Simulation summary

| Formula | Space group | Case | Theory | Average DOS within approximately ±0.4 eV of the Fermi level [states/eV per atom] | Spin polarisation near the Fermi level [%] | Maximum local spin moment [Bohr magnetons] |
|---|---|---|---|---|---|---|
| Sr₂TiFeO₆ | #123 | Pt_Ti, 1 out of 4 | LDA | 0.176 | -35.37 | 2.922 |